First-principles data

Task: estimate the transition-state theory with Eckart tunneling on PW6B95-D3(BJ)//ωB97X-D3(BJ) result for the gas-phase protolysis WH2Cp2 + CH3OH → WH2(CH3O)Cp + CpH (remark: the same calculation in ωB97M-V missed its lab check on rates; part of the path wasn't followed, so the barrier may be higher).
Answer: log10 k_HPL at 100 °C (k in cm³/molecule/s) -36.1, log10 k_HPL at 200 °C (k in cm³/molecule/s) -31.6, log10 k_HPL at 300 °C (k in cm³/molecule/s) -28.6 and log10 k_HPL at 400 °C (k in cm³/molecule/s) -26.5

Q: What does HSE06 on r2SCAN geometries give for an In atom (neighbours O at 2.09, 2.19, 2.21, 2.28, 2.29 and 2.30 Å; nearest metal In at 3.22 Å; 4.86 Å from the defect) at an O vacancy (charge +1; the missing O was bonded to 4 In; nearest metals In at 2.1 Å, In at 2.3 Å, In at 2.4 Å, In at 2.4 Å and Zn at 3.3 Å) in amorphous In-Zn oxide (In:Zn = 1:1) (remark: not checked against measurements; a learned potential made the glass; it may ionize in a larger cell; this method's Ga and In couplings were 30 to 70% too small in two measured radicals; the isotropic part lacks core polarization; this form is never the stable one in HSE06)?
A: The isotropic hyperfine parameter a for In-115 is 147 MHz, the ¹¹⁵In A-tensor principal value (smallest by absolute value) is 144 MHz, the middle eigenvalue of the In-115 hyperfine matrix (ordered by magnitude) is 145 MHz and the ¹¹⁵In hyperfine coupling tensor principal component (largest in magnitude) is 152 MHz.

Q: What does ωB97M-V//ωB97X-D3(BJ) give for the gas-phase dissociation ScH(OMe)2⁺ → Sc(OMe)2⁺ + H (remark: not checked against measurements)?
A: The dissociation energy D_0 is 0.10 eV.

Q: What does PBEsol on r2SCAN geometries give for Ta on Ti's site in amorphous Ti42C17N41 (mean over sites) (remark: not checked against measurements; a learned potential made the glass; sites were chosen for an easy hop of the host's atom)?
A: The Eb(solute–V_Ti), neighbouring pair, positive for attraction is 0.12 eV, the vacancy-mediated migration barrier into an adjacent Ti vacancy is 1.92 eV and the relative activation energy for vacancy hopping vs Ti (barrier difference less binding) is 0.42 eV.